At the PET-OMAD-S+D3(BJ) (machine-learned potential) level, a neutral Al-on-Ga antisite (next to 3 As and 1 P) in Ga2AlP2As [P3m1] (24-atom cell, from the pure elements) shows an E_form of -0.17 eV. At the PBE+D3 level, a neutral missing In atom (4-fold site) in a sheet of ZnIn₂S₄ (zinc indium sulfide) (28-atom supercell, referenced to the pure elements) (remark: doubtful: it includes the strain energy of another functional's geometry) shows an E_form of 3.12 eV. According to DFT-PBEsol, a neutral missing W atom in TiW [Pm3̄m] (supercell of 32 atoms, under titanium-rich conditions) has an E_form of 1.92 eV. According to DFT (r2SCAN), a neutral B-on-P antisite in B₁₂AsP [R3m] (56-atom supercell, referenced to the pure elements) has an E_form of 4.56 eV. According to DFT-PBEsol, a neutral missing C atom (site 1 of 3) in WMo₄C₅ [Amm2] (30-atom supercell, referenced to the pure elements) has an E_form of 2.45 eV. According to DFT-PBE, a neutral P-on-Sb antisite in B₂PSb [P3m1] (36-atom supercell, referenced to the pure elements) has an E_form of -1.88 eV. According to PBE+D3(BJ), a neutral missing Se atom in Mo₂S₃Se [P3̄m1] (36-atom supercell, referenced to the pure elements) has an E_form of 2.65 eV. At the DFT (r2SCAN) level, a neutral missing Li atom (site 2 of 2) in Li₂CuMoWO₈ [P1] (26-atom supercell, referenced to the pure elements) shows an E_form of 4.92 eV. At the DFT-PBEsol level, a neutral Cu interstitial defect in orthorhombic tridymite (silica) [C222₁] (supercell of 36 atoms, under silicon-rich conditions) shows an E_form of 3.85 eV. According to DFT-PBEsol, a neutral H interstitial in NbP [I41md] (36-atom cell, P-rich) has an E_form of -0.32 eV. At the DFT-PBE level, a neutral Zr-on-Hf antisite in HfZrC₂ [R3̄m] (28-atom supercell, referenced to the pure elements) (remark: doubtful: it includes the strain energy of another functional's geometry) shows an E_form of 0.16 eV. At the DFT (LDA) level, a neutral missing O atom (next to 6 Zn) in MgZnO₂ [P3̄m1] (48-atom supercell, referenced to the pure elements) (remark: doubtful: it includes the strain energy of another functional's geometry) shows an E_form of 5.20 eV. According to DFT-PBE, a neutral missing O atom (site 3 of 4) in ZrSi₃O₈ [P3] (36-atom supercell, referenced to the pure elements) (remark: doubtful: it includes the strain energy of another functional's geometry) has an E_form of 4.46 eV. According to LAK, a neutral native Pd interstitial in ZrPdSn [F4̄3m] (24-atom supercell, referenced to the pure elements) (remark: doubtful: it includes the strain energy of another functional's geometry) has an E_form of 0.67 eV. At the DFT (r2SCAN) level, a neutral missing Ag atom in AgCoO₂ (silver cobalt oxide) [R3̄m] (28-atom supercell, referenced to the pure elements) (remark: doubtful: it includes the strain energy of another functional's geometry) shows an E_form of 0.91 eV. According to AM05, a neutral missing Si atom (site 2 of 6) in Sn₂Si₃ [R3m] (supercell of 30 atoms, under silicon-rich conditions) (remark: doubtful: it includes the strain energy of another functional's geometry) has an E_form of 1.67 eV.